DFT results

PET-MAD-S 1.6 (machine-learned potential) gives CaMgC3 (Pmn21, orthorhombic) (remark: doubtful: the cell and its end members may not have kept one structure) a mixing energy relative to Mg2C3 and Ca2C3 in the Pnnm structure of 18.89 meV/atom. rVV10 gives a neutral Te vacancy (VTe) (site 1 of 3) in Hf2TiTe6 (P-3m1, trigonal) (36-atom supercell, referenced to the pure elements) a formation energy of 3.15 eV. DFT-PBEsol predicts that Ga-site Al (AlGa) (site 3 of 4) in Mg2ZnGa9 (P4/mmm, tetragonal) (1 out of 18) has a DOS within ~0.4 eV of EF of 0.350 states/eV per atom. DFT-PBEsol predicts that CaRu2O6 (P-31m, trigonal) has a bulk elastic modulus of 104 GPa. DFT-HSE06 gives Nb-site Hf (HfNb) in A15 Nb3Pt (Pm-3n, cubic) (1 out of 24) a DOS within ~0.4 eV of EF of 0.807 states/eV per atom. r2SCAN+SOC gives Mg4CuGa (001) (C2/c, monoclinic) (4.8 Å thick film) (remark: doubtful: it includes the strain energy of another functional's geometry) a surface formation energy of 0.91 J m-2. DFT-HSE06 gives SrCaZnAs2 (100) (Cmc21, orthorhombic) (8.5 Å thick film) an ionisation energy of 4.04 eV. OFR2 predicts that an isolated sheet of As (P-3m1, trigonal) (number of layers: 4) has a conduction band minimum below the vacuum level of 4.26 eV.